compound; case; theory; mean distance from C to 3 Ge neighbours (for the defect's C, 64-site cell, one k-point) [Å]; mean distance from S to 3 Ge neighbours (for the defect's S, 64-site cell, one k-point) [Å]
diamond-cubic germanium; C substitutional next to a S substitutional, experimental lattice constants, q = 0, C_3v point group; HSE06; 1.934; 2.395